one Ti atom on free-standing graphene with a Stone-Wales defect; r2SCAN+rVV10 (remark: this method missed its lab check); Eb at the lowest-energy site, relative to the free atom (positive = bound) 2.69 eV; ΔETS for atom permeation, referenced to the gas-phase atom 0.45 eV; formation energy at the most stable site, referenced to bulk Ti 2.18 eV; energy at the through-sheet saddle point with respect to bulk titanium 5.32 eV; energy at the most stable site relative to an adatom on the pristine sheet -1.19 eV; energy change from an adatom on the pristine sheet to the transition state for crossing the sheet 1.94 eV
alpha-gallium(III) nitride, Ni_i, charge +2, spin 1, about C3v symmetry, nucleus: Ga with 4 N at 1.93 to 2.01 Å, 4.07 Å from the atom with the most spin, mean of 3 alike; r2SCAN on HSE06 geometries (remark: the isotropic part lacks core polarization; in a test radical the isotropic part was over 25% off the all-electron value); ⁶⁹Ga isotropic hyperfine coupling 34.2 MHz; b(⁶⁹Ga) (axial hf term, A∥ = a + 2b) 4.69 MHz
gaseous SbBr⁻, doublet, anion of: antimony monobromide; ωB97X-D3(BJ); Sb-Br internuclear distance 2.602 Å
aqueous cleavage of the Si-Si bond of SiH3-SiH3 (a cluster model of silicon) by water (helped by F⁻), direct mechanism with no adduct intermediate, 3 additional explicit waters, etchant concentration 1 mol/L; r2SCAN-D4/SMD//B3LYP-D4 (remark: this method missed its lab check); reactant-complex free energy at 25 °C, referenced to the free reactants 27.9 kJ mol⁻¹; free energy at 25 °C of the bond-cleaved intermediate with a new group on the centre, relative to the isolated reactants 81.8 kJ mol⁻¹; G_rel of the 2nd TS (3 H transfers, T = 25 °C, zero at isolated reactants) 76.7 kJ mol⁻¹; ΔG of the product complex vs. separated reactants (25 °C) -49.2 kJ mol⁻¹
polar o-Hf0.5Zr0.5O2 with 12.5% of the cations replaced by Er and 3.12% of the O sites left vacant as compensation, mechanically free, single Hf14Zr14Er4O62 SQS, monodomain, long axis as 1, polarization as 3, sign of P taken from the fluorite reference; DFT (PBEsol) (remark: not checked against measurements; functionals disagree widely); e33 piezoelectric coefficient -0.61 C m⁻²
gaseous hafnium tetrafluoride (HfF4), F atom (bonded to Hf; one of 4 alike), in the isolated-molecule limit; r2SCAN+rVV10; bonded F–Hf distance 1.89 Å
W (110), bare, reaction Si2Cl6 → Si2Cl5* + Cl*, cell footprint 1.13 nm²; RPBE//r2SCAN+rVV10 (remark: r2SCAN+rVV10 missed its lab check on barriers; a lower, reacted state exists); surface reaction barrier starting from the adsorbed state 0.27 eV
InGaZnO4 in a low-density amorphous state at 4.75 g/cm³, Zn atom (with a share of the trapped electrons; neighbours O at 1.96 and 1.97 Å; nearest metal Ga at 2.40 Å; 4.02 Å from the defect) at an O vacancy holding one H (charge -1; as H on metal; the missing O was bonded to 1 Ga and 3 Zn; nearest metals Ga at 1.7 Å, Zn at 1.8 Å, Zn at 2.1 Å, Ga at 3.7 Å and In at 3.7 Å); DFT (r2SCAN) (remark: such values missed their lab check; a learned potential made the glass; it may ionize in a larger cell; metals trap two of the electrons, and in HSE06 such forms are almost never as stable as charge +1); C_Q (e²qQ/h) of ⁶⁷Zn 34.1 MHz; EFG asymmetry parameter η 0.60